DFT results

[HSE06 on r2SCAN+rVV10 geometries] wurtzite BeO doped with 50% Zn on the cation sites, stress-free, one quasi-random Be24Zn24O48 cell (remark: this method missed its lab check): theoretical band gap E_g (counting any defect levels) = 4.4 eV